Computed values

Crystal, Case, Method, Remark, Result
P on Si's site with added H near the interface of HfO2/SiO2 on Si(001), "7.2 Å into the Si from interface 1, the upper (001) face of Si against SiO2", HISS, one site in one model; a metastable level in HSE06; the passivant doesn't stay bonded at the defect; the same calculation in HSE06 missed its lab check, transition level above valence band of Si (+2/+1) 0.60 eV; transition level above valence band of Si (+1/0) 0.42 eV
interstitial O near the interface of SiO2 on Si(001) under 1.5% biaxial compression, "0.1 Å into the Si from interface 1, bonded to 2 Si at charge 0, bonded to 2 Si at charge -2", DFT-HSE06, one site in one model; one charge is only metastable; its rebonding leaves an atom further out short of a bond; this method missed its lab check, transition level above valence band of Si (0/-1) 3.64 eV; transition level below conduction band of Si (0/-1) -2.69 eV; transition level above valence band of amorphous SiO2 (0/-1) 7.18 eV; transition level below conduction band of amorphous SiO2 (0/-1) 0.29 eV